When a free pair of neutral iodine and platinum atoms (lowest-energy electronic solution found, classical scattering integral over the repulsive part of the pair potential, energy as E_CM) is calculated with scalar-relativistic LDA (remark: not checked against measurements), the elastic momentum-transfer cross section Q_m at 100 eV is 5.65 Å², the elastic momentum-transfer cross section Q_m at 300 eV is 3.81 Å², the elastic momentum-transfer cross section Q_m at 1000 eV is 2.23 Å² and the elastic momentum-transfer cross section Q_m at 3000 eV is 1.26 Å². When a free pair of neutral potassium and gold atoms (lowest-energy electronic solution found, classical scattering integral over the repulsive part of the pair potential, energy as E_CM) is calculated with scalar-relativistic PBE0 (remark: not checked against measurements), the elastic momentum-transfer cross section Q_m at 100 eV is 4.41 Å², the elastic momentum-transfer cross section Q_m at 300 eV is 2.75 Å², the elastic momentum-transfer cross section Q_m at 1000 eV is 1.52 Å² and the elastic momentum-transfer cross section Q_m at 3000 eV is 0.793 Å². When a free pair of neutral carbon and silver atoms (lowest-energy electronic solution found, classical scattering integral over the repulsive part of the pair potential, energy as E_CM) is calculated with scalar-relativistic LDA (remark: not checked against measurements), the elastic momentum-transfer cross section Q_m at 100 eV is 2.42 Å², the elastic momentum-transfer cross section Q_m at 300 eV is 1.46 Å², the elastic momentum-transfer cross section Q_m at 1000 eV is 0.717 Å² and the elastic momentum-transfer cross section Q_m at 3000 eV is 0.314 Å². When an isolated pair of neutral Ca and Cr atoms (lowest electronic state found, classical scattering by the repulsive part of the potential, by centre-of-mass energy) is calculated with scalar-relativistic CCSD(T) (remark: not checked against measurements), the elastic momentum-transfer cross section Q_m at 100 eV is 3.17 Å², the elastic momentum-transfer cross section Q_m at 300 eV is 1.84 Å², the elastic momentum-transfer cross section Q_m at 1000 eV is 0.969 Å² and the elastic momentum-transfer cross section Q_m at 3000 eV is 0.458 Å². We ran scalar-relativistic MP2 on a free pair of neutral carbon and iodine atoms (lowest-energy electronic solution found, classical scattering integral over the repulsive part of the pair potential, energy as E_CM) (remark: not checked against measurements) and found that its elastic momentum-transfer cross section Q_m at 100 eV is 3.08 Å², its elastic momentum-transfer cross section Q_m at 300 eV is 1.72 Å², its elastic momentum-transfer cross section Q_m at 1000 eV is 0.804 Å² and its elastic momentum-transfer cross section Q_m at 3000 eV is 0.345 Å². We ran scalar-relativistic r²SCAN on a free pair of neutral magnesium and yttrium atoms (lowest-energy electronic solution found, classical scattering integral over the repulsive part of the pair potential, energy as E_CM) (remark: not checked against measurements) and found that its elastic momentum-transfer cross section Q_m at 100 eV is 3.77 Å², its elastic momentum-transfer cross section Q_m at 300 eV is 2.04 Å², its elastic momentum-transfer cross section Q_m at 1000 eV is 0.989 Å² and its elastic momentum-transfer cross section Q_m at 3000 eV is 0.455 Å². We ran scalar-relativistic CCSD(T) on a free pair of neutral argon and rhodium atoms (lowest-energy electronic solution found, classical scattering integral over the repulsive part of the pair potential, energy as E_CM) (remark: not checked against measurements; less sure, as one determinant describes the pair poorly) and found that its elastic momentum-transfer cross section Q_m at 100 eV is 3.85 Å², its elastic momentum-transfer cross section Q_m at 300 eV is 2.39 Å², its elastic momentum-transfer cross section Q_m at 1000 eV is 1.29 Å² and its elastic momentum-transfer cross section Q_m at 3000 eV is 0.629 Å². We ran scalar-relativistic r²SCAN on a free pair of neutral aluminum and gallium atoms (lowest-energy electronic solution found, classical scattering integral over the repulsive part of the pair potential, energy as E_CM) (remark: not checked against measurements) and found that its elastic momentum-transfer cross section Q_m at 100 eV is 3.02 Å², its elastic momentum-transfer cross section Q_m at 300 eV is 1.78 Å², its elastic momentum-transfer cross section Q_m at 1000 eV is 0.883 Å² and its elastic momentum-transfer cross section Q_m at 3000 eV is 0.407 Å². When a free pair of neutral magnesium and titanium atoms (lowest-energy electronic solution found, classical scattering integral over the repulsive part of the pair potential, energy as E_CM) is calculated with scalar-relativistic LDA (remark: not checked against measurements), the elastic momentum-transfer cross section Q_m at 100 eV is 3.04 Å², the elastic momentum-transfer cross section Q_m at 300 eV is 1.61 Å², the elastic momentum-transfer cross section Q_m at 1000 eV is 0.721 Å² and the elastic momentum-transfer cross section Q_m at 3000 eV is 0.319 Å². We ran scalar-relativistic CCSD(T) on an isolated pair of neutral Be and Hg atoms (lowest electronic state found, classical scattering by the repulsive part of the potential, by centre-of-mass energy) (remark: not checked against measurements) and found that its elastic momentum-transfer cross section Q_m at 100 eV is 2.65 Å², its elastic momentum-transfer cross section Q_m at 300 eV is 1.48 Å², its elastic momentum-transfer cross section Q_m at 1000 eV is 0.673 Å² and its elastic momentum-transfer cross section Q_m at 3000 eV is 0.295 Å². We ran scalar-relativistic ωB97M-V on an isolated pair of neutral B and Cd atoms (lowest electronic state found, classical scattering by the repulsive part of the potential, by centre-of-mass energy) (remark: not checked against measurements) and found that its elastic momentum-transfer cross section Q_m at 100 eV is 2.48 Å², its elastic momentum-transfer cross section Q_m at 300 eV is 1.42 Å², its elastic momentum-transfer cross section Q_m at 1000 eV is 0.659 Å² and its elastic momentum-transfer cross section Q_m at 3000 eV is 0.281 Å². When a free pair of neutral boron and barium atoms (lowest-energy electronic solution found, classical scattering integral over the repulsive part of the pair potential, energy as E_CM) is calculated with scalar-relativistic MP2 (remark: not checked against measurements), the elastic momentum-transfer cross section Q_m at 100 eV is 3.03 Å², the elastic momentum-transfer cross section Q_m at 300 eV is 1.63 Å², the elastic momentum-transfer cross section Q_m at 1000 eV is 0.738 Å² and the elastic momentum-transfer cross section Q_m at 3000 eV is 0.310 Å². We ran scalar-relativistic PBE0 on a free pair of neutral phosphorus and cesium atoms (lowest-energy electronic solution found, classical scattering integral over the repulsive part of the pair potential, energy as E_CM) (remark: not checked against measurements) and found that its elastic momentum-transfer cross section Q_m at 100 eV is 4.73 Å², its elastic momentum-transfer cross section Q_m at 300 eV is 2.75 Å², its elastic momentum-transfer cross section Q_m at 1000 eV is 1.34 Å² and its elastic momentum-transfer cross section Q_m at 3000 eV is 0.633 Å². When a free pair of neutral silicon and mercury atoms (lowest-energy electronic solution found, classical scattering integral over the repulsive part of the pair potential, energy as E_CM) is calculated with scalar-relativistic MP2 (remark: not checked against measurements), the elastic momentum-transfer cross section Q_m at 100 eV is 4.12 Å², the elastic momentum-transfer cross section Q_m at 300 eV is 2.58 Å² and the elastic momentum-transfer cross section Q_m at 1000 eV is 1.35 Å². We ran scalar-relativistic LDA on a free pair of neutral hafnium and tantalum atoms (lowest-energy electronic solution found, classical scattering integral over the repulsive part of the pair potential, energy as E_CM) (remark: not checked against measurements) and found that its elastic momentum-transfer cross section Q_m at 100 eV is 4.93 Å², its elastic momentum-transfer cross section Q_m at 300 eV is 3.37 Å², its elastic momentum-transfer cross section Q_m at 1000 eV is 2.07 Å² and its elastic momentum-transfer cross section Q_m at 3000 eV is 1.24 Å². When a free pair of neutral cesium and platinum atoms (lowest-energy electronic solution found, classical scattering integral over the repulsive part of the pair potential, energy as E_CM) is calculated with scalar-relativistic LDA (remark: not checked against measurements), the elastic momentum-transfer cross section Q_m at 100 eV is 5.65 Å², the elastic momentum-transfer cross section Q_m at 300 eV is 3.83 Å², the elastic momentum-transfer cross section Q_m at 1000 eV is 2.26 Å² and the elastic momentum-transfer cross section Q_m at 3000 eV is 1.27 Å².